Computed values

Within HSE06 hybrid DFT, LiVMoO6 (P21/m) is found to have a formation energy from the elements of -2.2 eV atom⁻¹.